First-principles data

According to r2SCAN, HfZrO4 (space group P21/c) has a C44 of 137 GPa, a C55 of 110 GPa, a C66 of 177 GPa, a C15 of 44.8 GPa, a C25 of -18.3 GPa and a C35 of 49.7 GPa. At the r2SCAN level, Lu3BC3 (space group No. 63) shows a C44 of 38.3 GPa, a C55 of 20.4 GPa and a C66 of 110 GPa. At the r2SCAN+U level, Tutton salt Cs2Co(SO4)2·6H2O shows a C46 of 0.0 GPa. According to r2SCAN, Cu6InGe (space group No. 187) has a C11 of 182 GPa, a C12 of 102 GPa, a C13 of 101 GPa, a C33 of 225 GPa and a C44 of 50.6 GPa. According to r2SCAN, Ca2MgIn (space group No. 123) has a C11 of 77.4 GPa, a C12 of -3.9 GPa, a C13 of 24.4 GPa, a C33 of 49.6 GPa, a C44 of 38.2 GPa and a C66 of 10.3 GPa. According to r2SCAN, Ba3CaSi2 (space group Ibam) has a C44 of 9.8 GPa, a C55 of 20.2 GPa and a C66 of 15.5 GPa. At the r2SCAN+U level, Co4InO8 (space group No. 12) shows a C46 of -1.6 GPa. According to r2SCAN, CaFeAl9 (space group No. 194) has a C11 of 90.7 GPa, a C12 of 69.4 GPa, a C13 of 61.9 GPa, a C33 of 169 GPa and a C44 of 57.8 GPa. At the r2SCAN level, Mg2ZrAg (space group No. 123) shows a C11 of 111 GPa, a C12 of 41.1 GPa, a C13 of 55.7 GPa, a C33 of 94.3 GPa, a C44 of 60.5 GPa and a C66 of 20.9 GPa. According to r2SCAN, Rb3Sr(BO3)2 (space group P-3m1) (remark: elastically unstable) has a C11 of 103 GPa, a C12 of 38.0 GPa, a C13 of 19.2 GPa, a C33 of 34.9 GPa, a C44 of -2.4 GPa and a C14 of 0.4 GPa. At the r2SCAN level, SrSO4 (strontium sulfate) (space group No. 63) shows a C44 of 23.8 GPa, a C55 of 6.1 GPa and a C66 of 17.5 GPa. At the r2SCAN level, Sc3RuAl3Si2 (space group No. 189) shows a C11 of 213 GPa, a C12 of 50.0 GPa, a C13 of 78.2 GPa, a C33 of 214 GPa and a C44 of 103 GPa.